Computed values

compound; space group; case; functional; remark; result
TiNbGeC; P63mc; -; PET-MAD-S 1.6 (machine-learned potential); -; formation energy -0.78 eV/atom
Ba2SH2; P-3m1; external pressure of 8 GPa; BLYP; -; mean atomic volume 22.7 Å^3/atom
Sn2GeSi5; P-42m; -; PBEsol on HSE06 bands + SOC; doubtful; "electron mobility parallel to c at 300 K 22630 cm²/(V s); μh (300 K, directional average) 3112 cm²/(V s); in-plane (ab) hole mobility at 300 K 3305 cm²/(V s); hole mobility μh along [001] at 300 K 2725 cm²/(V s); hole mobility along the stress direction at 300 K 3305 cm²/(V s); average hole mobility perpendicular to the stress at 300 K 3015 cm²/(V s)"
Sr2PbSnO6; P21/c; external pressure of 8 GPa; MACE-MPA-0 (machine-learned potential); without LO-TO splitting; highest optical phonon frequency at Γ 695 cm⁻¹
Ge2Si5C; Amm2; -; hybrid DFT (HSE06); -; mean atomic volume 18.1 Å^3/atom
VTe2; P-6m2; -; TASK; -; maximum local spin moment 1.576 μ_B
YZrSn; P4/nmm; -; DFT (PBEsol); -; formation energy -0.68 eV/atom
Pb3Sn2S2Se3; R3m; -1% equibiaxial strain in (11-20); r2SCAN+rVV10; -; "strain energy per atom 1.769 meV atom⁻¹; average in-plane stress (tensile positive) -1.079 GPa"